Computed values

crystal; space group; system; method; calculated widest DOS gap near the Fermi level EF [eV]; calculated E_LUMO − E_HOMO [eV]; experiment
trigonal ordered Zr0.5Ti0.5S2; P-3m1, trigonal; substitutional Bi impurity at the Ti site (Bi_Ti), substituted fraction x = 1/4; PBE+D3(BJ); 0.242; 0.000; -
SnSiO4; Cmmm; Cl substituting for O (next to 1 Si), under +0.8% of biaxial strain in the (001) plane ({001} on the underlying tetragonal axes), 1 in 16; AM05; 0.692; 0.000; -
delafossite copper aluminum oxide; R-3m, rhombohedral; substitutional Zn impurity at the Cu site (Zn_Cu), substituted fraction x = 1/7; DFT-LDA; 1.182; 0.000; -
alpha-quartz GeO2; P3121; -; HSE06@PBE; 4.864; 4.864; band gap = 6.6 eV (hexagonal, quartz type)